Computed values

## As1 Nb1 Ru1 (F-43m)
r²SCAN results
net spin moment: 0.0 μB per atom

## F14 Pb5 Zn2 (Cmce)
r²SCAN results
E_f: -2.6 eV per atom